crystal & space group & system & functional & remark & result \\
\hline
zinc-blende ZnSe & F$\bar{4}$3m & vacant Zn site neighboring a vacant Zn site & HSE06 & v_Zn–v_Zn can rearrange into a lower defect & net magnetic moment of the defect with charge -2 0 μB; net magnetic moment of the defect with charge -3 1 μB; net magnetic moment of the defect with charge -4 0 μB \\
Cr3B2 & P4/mbm & (100) surface, ending in B over Cr & r²SCAN & - & WF 4.83 eV \\
Sr3Cu2O4I2 & I4/mmm & - & r2SCAN+rVV10 & - & total magnetic moment per atom 0.00 μB per atom \\
BeSnSb$_2$(101) slab & I$\bar{4}$2d & terminated by half a layer of Sb over Sn & r2SCAN+rVV10 & - & surface energy per unit area 0.89 J m⁻² \\
BaIn2Se4 & Fddd & Se on In's site, site 32h at 0.09 0.3 0.25, in the growth that favours it most & r2SCAN+rVV10 with HSE06 band edges & further charges may be stable & ΔE$_f$(q = -3) with the Fermi energy at the VBM 7.22 eV \\
Eu$_2$TeBr$_2$ & R$\bar{3}$m & - & r2SCAN+rVV10 & - & shortest interlayer contact 3.96 Å \\
alpha-Al2O3 & R-3c & Y on Al's site next to a vacancy of O & r²SCAN & - & (2+/+) defect level above the top of the valence band 2.46 eV; (+/0) defect level above the top of the valence band 3.59 eV; (0/−) defect level above the top of the valence band 6.09 eV; (−/2−) defect level above the top of the valence band 7.11 eV \\
Ta$_x$Mn$_{1-x}$B$_2$ (x = 0.75) & P6/mmm & substitutionally disordered alloy & r²SCAN & - & mixing energy -12.1 meV per atom; alloy interaction parameter -0.194 eV per shared site; mass density 10.53 g/cm3; volume expansion relative to Vegard's rule 2.3 % \\
Sr$_2$RhSbO$_6$(010) slab & P2$_1$/c & terminated by 2 O over Sr, from the bulk band edges & r²SCAN & - & IP 5.14 eV \\
Li$_2$PdO$_2$ & Immm & N dopant on an O site, in the growth that favours it most & r2SCAN with HSE06 band edges & - & E$_{form}$ (E$_F$ at midgap) 2.97 eV \\
ZrSe5 & Cmcm & neutral Se vacancy, site 8f at 0 0.44 0.65, Se-rich & r2SCAN+rVV10 & Another defect let the crystal relax to a form that is 6 meV per atom lower, so the crystal is unstable at 0 K, and these numbers are for the undistorted form & unrelaxed defect formation energy 1.79 eV; change in net magnetic moment 0.0 μB \\
GaAlO$_3$(01$\bar{1}$2) slab & R32 & terminated by 2 O over GaAl, from the bulk band edges & HSE06 & - & IP 7.93 eV \\
Ca$_2$Sn$_3$O$_8$(110) slab & C2/m & terminated by O over O and Ca, from the bulk band edges & r²SCAN & - & electron affinity χ 3.61 eV \\
Na3In(PO4)2 & C2/m & (100) surface, ending in half a plane of O over Na & r²SCAN & - & surface energy per unit area 0.78 J m⁻² \\
orthorhombic zinc monoantimonide & Pbca & Ge dopant on a Sb site & HSE06 & - & (0/−) defect level above the top of the valence band 0.00 eV; (0/−) defect level below the bottom of the conduction band 0.62 eV \\
ZnAs (zinc monoarsenide) & Pbca & S dopant on an As site & r2SCAN with HSE06 band edges & - & (+/−) defect level above the top of the valence band 0.57 eV; (+/−) defect level below the bottom of the conduction band 0.34 eV \\
Os$_2$Si$_3$ (osmium sesquisilicide) & Pbcn & P dopant on a Si site, site 8d at 0.13 0.4 0.4, in the growth that favours it most & r2SCAN with HSE06 band edges & - & ΔE$_f$(q = +1) with the Fermi energy at the VBM -0.31 eV; ΔE$_f$(q = 0) with the Fermi energy at the VBM 1.11 eV \\
AgCuAl2Se4 & I-42m & Se vacancy & DD-RSH-CAM & - & (2+/0) defect level above the top of the valence band 0.70 eV; (2+/0) defect level below the bottom of the conduction band 1.65 eV; (0/−) defect level above the top of the valence band 1.64 eV; (0/−) defect level below the bottom of the conduction band 0.71 eV; (−/2−) defect level above the top of the valence band 2.22 eV; (−/2−) defect level below the bottom of the conduction band 0.13 eV \\
α-quartz SiO2 & P3221 & As on Si's site next to N on O's site & r²SCAN & the host may rearrange around As_Si–N_O(-2) & metastable (−/2−) defect level above the top of the valence band 4.80 eV \\
ZnIn$_2$Te$_3$Se & P1 & F dopant on a Te site, site 1a at 0.64 0.14 0.26, in the growth that favours it most & r2SCAN+rVV10 with HSE06 band edges & - & E$_{form}$ (E$_F$ at midgap) 1.39 eV \\
cubic scandium fluoride & - & Ce dopant on a Sc site, in the growth that favours it most & r2SCAN with HSE06 band edges & - & ΔE$_f$(q = +1) with the Fermi energy at the VBM -3.32 eV; ΔE$_f$(q = 0) with the Fermi energy at the VBM 1.55 eV \\
CdSbS$_2$Cl & Pnma & Cl-on-S antisite defect, site 4c at 0.24 0.25 0.33, in the growth that favours it most & r2SCAN with HSE06 band edges & - & E$_{form}$ (E$_F$ at midgap) 0.20 eV \\
Bi2Te3-type indium(III) telluride(10$\bar{1}$1) slab & - & terminated by Te over In and Te & r2SCAN+rVV10 & - & surface energy per unit area 0.42 J m⁻² \\
ordered PbZr$_{0.5}$Ti$_{0.5}$O$_3$ & R3m & Ta dopant on a Ti site, in the growth that favours it most & r2SCAN with HSE06 band edges & further charges may be stable & ΔE$_f$(q = +1) with the Fermi energy at the VBM -2.30 eV \\